First-principles data

Q: What does LDA give for Sn3VS2Se6 in P3m1?
A: The density of states within about 0.4 eV of the Fermi level is 0.356 states/eV per atom, the spin polarisation near the Fermi level is 58.68 % and the largest spin moment on one atom is 1.271 μB.

Task: estimate the r²SCAN result for monoclinic CsTaI6 in C2/m, monoclinic.
Answer: mean electron effective mass 1.14 m_e

Task: estimate the PBEsol result for rhombohedral MgSc2SiS6 in R-3, rhombohedral.
Answer: formation energy -1.35 eV/atom

Task: estimate the PBEsol result for triclinic BaK2GeSSe3 in P1, triclinic (cell parameters taken from BaAg2GeSSe3).
Answer: mean electron effective mass 0.41 m_e

Q: What does r2SCAN+D3(BJ) give for triclinic C14H14N4O6 in P-1, triclinic?
A: The mean electron effective mass is 4.33 m_e.

Q: What does vdW-DF3-opt2 give for trigonal CaAl2SnO6 in P-3m1, trigonal?
A: The mean electron effective mass is 0.32 m_e.

Task: estimate the r²SCAN result for Ga2B2As3Sb in P3m1 (+2% biaxial strain in the (10-10) plane, other dimensions held).
Answer: mean distance to the nearest neighbour 2.268 Å, shortest distance from Sb to its first shell of neighbours 2.533 Å and longest distance from Sb to its first shell of neighbours 2.677 Å

Task: estimate the PET-OMAD-S (machine-learned potential) result for chalcopyrite CuBSe2 in I-42d, tetragonal.
Answer: volume 16.5 Å³/atom

Q: What does MACE-MPA-0 (machine-learned potential) give for tetragonal MnFe2PdNi2 in P4mm, tetragonal?
A: The bulk modulus is 138 GPa.

Task: estimate the r²SCAN result for tetragonal ordered In0.5Ga0.5Se in P4_2/m, tetragonal.
Answer: median energy of the optical transitions 4.568 eV

Q: What does PBEsol give for tetragonal MgRh4CoGa2 in P4/mmm, tetragonal (+1.2% shear deformation between [001] and [110])?
A: The density of states within about 0.2 eV of the Fermi level is 0.783 states/eV per atom, the spin polarisation near the Fermi level is -59.37 %, the largest spin moment on one atom is 1.969 μB, the energy relative to the unstrained cell is 0.608 meV/atom and the shear stress is 1.339 GPa.

Q: What does r²SCAN give for Sn5Pb4Si3 in P3m1 (at 2 GPa)?
A: The volume is 31.7 Å³/atom.